First-principles data

We ran r²SCAN on Ni4Si(231) (space group I4/m, No. 87) (spin polarisation off) and found that its E_vac − E_F is 4.96 eV.

When Hf2NbAl(102) (space group P4/mmm, No. 123) is calculated with r²SCAN, the E_vac − E_F is 4.34 eV.

When the (210) surface of TiTa2Mo (space group F-43m) is calculated with r²SCAN, the E_vac − E_F is 4.00 eV.

When CoAl6(111) (space group Cmcm, No. 63) (spin polarisation off) is calculated with r²SCAN, the E_vac − E_F is 4.16 eV.

When LaTi2N2(103) (space group Immm, No. 71) is calculated with r²SCAN, the E_vac − E_F is 2.84 eV.

We ran r²SCAN on MgAg2In(210) (space group Fm-3m, No. 225) and found that its E_vac − E_F is 4.10 eV.

When Mg2Pd5Sn(100) (space group Pbam, No. 55) is calculated with r²SCAN, the E_vac − E_F is 4.22 eV.

When Ti2Nb3Mo4(11-22) (space group P-3m1, No. 164) is calculated with r2SCAN+rVV10, the E_vac − E_F is 3.80 eV.

When Mg2Pt(101) (space group I4/mcm, No. 140) is calculated with r²SCAN, the E_vac − E_F is 3.89 eV.

We ran r2SCAN+rVV10 on HfZn(110) (space group Pm-3m, No. 221) and found that its E_vac − E_F is 4.37 eV.

When the (331) surface of ScW2 (space group Fd-3m) is calculated with r²SCAN, the E_vac − E_F is 3.57 eV.

When B2 MgAg(110) (space group Pm-3m, No. 221) is calculated with r²SCAN, the E_vac − E_F is 4.09 eV.

We ran r²SCAN on Sc3TaCo4(110) (space group P4/mmm, No. 123) and found that its E_vac − E_F is 4.11 eV.

We ran r²SCAN on Ti4CN(103) (space group Imma, No. 74) and found that its E_vac − E_F is 3.48 eV.

We ran r2SCAN+rVV10 on Ca7Bi3O2(001) (space group I4/mmm, No. 139) and found that its E_vac − E_F is 2.21 eV.

We ran r²SCAN on the (101) surface of YNb2Al4 (space group I4/mmm) and found that its E_vac − E_F is 4.50 eV.

We ran r2SCAN+rVV10 on Sc5AsTe5(101) (space group C2/m, No. 12) and found that its E_vac − E_F is 3.87 eV.

When the (112) surface of Ag2Au2In (space group C2/c) is calculated with r²SCAN, the E_vac − E_F is 4.58 eV.

We ran r²SCAN on Ba6Sr2Ni(331) (space group Fm-3m, No. 225) and found that its E_vac − E_F is 2.37 eV.

When PrRhIn4(211) (space group Pmma, No. 51) is calculated with r2SCAN+rVV10, the E_vac − E_F is 4.13 eV.

We ran r²SCAN on the (221) surface of Ni5GaAl2 (space group Cmmm) (no spin) and found that its E_vac − E_F is 4.90 eV.

We ran r2SCAN+rVV10 on Sc2SiSe(001) (space group I4_1/amd, No. 141) and found that its E_vac − E_F is 4.20 eV.

We ran r2SCAN+rVV10 on GeSb3Te6(10-2) (space group P2_1/m, No. 11) and found that its E_vac − E_F is 4.83 eV.

When CaPrSi3(11-1) (space group P2_1/m, No. 11) is calculated with r²SCAN, the E_vac − E_F is 3.42 eV.